Computed values

Within r2SCAN with a full core hole, an O atom (neighbours In at 2.10 Å (which has 5 O), In at 2.12 Å (4 O), Zn at 2.18 Å (4 O), In at 2.27 Å (5 O); 2.89 Å from the defect) at an O vacancy (charge 0; the missing O was bonded to 3 In and 1 Zn; nearest metals In at 1.2 Å, In at 2.2 Å, In at 2.4 Å, Zn at 2.6 Å and In at 3.6 Å) in amorphous In-Zn oxide (In:Zn = 2:1) (remark: such values missed their lab check; a learned potential made the glass; it may ionize in a larger cell) is found to have an E_onset(with defect) − E_onset(without defect) for the same atom's O K-edge absorption of 0.01 eV and a defect-induced shift of the same atom's O K-edge absorption centroid of -0.07 eV.